DFT results

AlCNi<sub>3</sub> (space group Pm-3m, no. 221), cell parameters taken from MgCNi<sub>3</sub> / DFT-PBE / lowest zone-center optical phonon frequency (negative if imaginary) 95.78 1/cm
ordered W<sub>0.5</sub>Mo<sub>0.5</sub>Se<sub>2</sub> (space group P-6m2, no. 187) / GFN1-xTB (tight binding) / lowest zone-center optical phonon frequency (negative if imaginary) 20.27 1/cm